First-principles data

Mn2AlB2 in P4/mbm, (201) surface, ending in B over Mn by r2SCAN -> surface energy 2.17 J/m^2